Simulation summary

At the PBE+D3(BJ) level, ordered CdS0.5Se0.5 (R3m, No. 160) shows a calculated band gap of 0.69 eV.